Simulation summary

At the PBEsol at r2SCAN's lattice level, the hydrogen–tin complex (H_i–Sn_Ga) in zinc-blende GaAs (0 charge state, C_3v configuration) shows a H–Sn bond length at the defect (64-site supercell, single k-point) of 1.843 Å.